Compound	Symmetry	Case	Theory	Remark	Result
Pd3Au2In8	Cmmm	197Au Mössbauer spectrum	r2SCAN	-	quadrupole splitting (Au) 0.57 mm/s; field gradient Vzz (Au) 5.31 ×10²¹ V/m²; field gradient's asymmetry (Au) 0.13
hexagonal GaIr₃Hf₃Ge₂	P6̄2m	193Ir Mössbauer resonance	r2SCAN	-	quadrupole splitting (Ir) 1.02 mm/s; field gradient Vzz (Ir) 6.53 ×10²¹ V/m²; field gradient's asymmetry (Ir) 0.26
SrAg6F8	R-3	-	r²SCAN with spin–orbit coupling	The undoped crystal's own electrons and holes change the coefficient by 10 μV/K or more up to 10¹⁸ per cm³ at 600 K and up to 10¹⁹ at 900 K, and the second set's often at heavier doping and lower temperature too. Those values, of which some even have their sign reversed, hang on the gap, and on giving electrons and holes the same relaxation time. r2SCAN usually makes a gap too narrow. HSE06 gives these bands a gap of 2.39 eV; The holes are so heavy that they may hop rather than move in bands, which the calculation assumes	undoped Seebeck coefficient with scattering by density of states (600 K) -889 μV/K
cubic Sc₄Au₃LaO₁₂	Im3̄	hole carriers	HSE06 with spin–orbit coupling	-	highest power factor over relaxation time (300 K) 25 ×10¹⁰ W/(m K² s); highest power factor over relaxation time (600 K) 26 ×10¹⁰ W/(m K² s); highest power factor over relaxation time (900 K) 25 ×10¹⁰ W/(m K² s)
trigonal C₆H₁₈Cl₂MnN₁₈O₄	P3	-	r²SCAN with spin–orbit coupling	-	magnetic anisotropy constant 0.0061 MJ/m³; magnetic anisotropy energy 0.017 meV per magnetic atom
triclinic ordered Hf₀.₂₅Ti₀.₇₅O₂	P1̄	titanium-on-hafnium antisite (TiHf), in the growth regime where the defect forms most readily	r²SCAN with HSE06 band edges	-	formation energy with Fermi level in mid gap 0.00 eV
trigonal NpAg₂Br₆	P3̄1m	-	HSE06	-	theoretical band gap 2.22 eV
2D heterostructure GeSe/PbBi₂Te₄	-	-	r²SCAN+rVV10 with HSE06 band edges	unreliable, as it has next to no gap; this method failed a lab check: barrier for holes	hole barrier from the lower sheet into the upper -0.485 eV
β-Sr₂SiO₄	-	nitrogen dopant on an oxygen site (NO), Wyckoff position 4e (0.29, 0.0, 0.57), at the chemical potential limit most favorable to the defect	r²SCAN with HSE06 band edges	-	formation energy with Fermi level at valence band top (charge +1) -0.14 eV
tetragonal NbLaGe	I4/mmm	-	r2SCAN	-	quadrupole coupling size (Nb) 28.0 MHz; highest NQR line (Nb) 4.39 MHz
orthorhombic CoAsS	Pmn2₁	fluorine dopant on a sulfur site (FS)	HSE06	further charges may be stable	transition level above valence band (+1/0) 0.04 eV; transition level below conduction band (+1/0) 0.78 eV
6H-Ir₂CaBa₃O₉	C2/c	-	r2SCAN	-	field gradient Vzz (Ir) 21.0 ×10²¹ V/m²; field gradient's asymmetry (Ir) 0.03
cubic NiSi₆₄	P4̄3m	hole carriers	r²SCAN with spin–orbit coupling	The undoped crystal's own electrons and holes change the coefficient by 10 μV/K or more up to 10¹⁸ per cm³ at 600 K and up to 10¹⁹ at 900 K, and the second set's often at heavier doping and lower temperature too. Those values, of which some even have their sign reversed, hang on the gap, and on giving electrons and holes the same relaxation time	Seebeck coefficient at 300 K (doping 1e+21 per cm³) 6 μV/K
tetragonal AlGa₂Ag₃Se₆	I4̄	-	r2SCAN	-	hole polaron mass 0.57 m_e
zincblende BeSe	-	-	r2SCAN	signs depend on the cell's orientation	electrons' part of the Pockels coefficient (r41) -0.47 pm/V
Rb2PbSn2S4	C2/m	-	r²SCAN+rVV10 shifted to the HSE06 gap	-	onset of direct absorption at 10 per μm 2.17 eV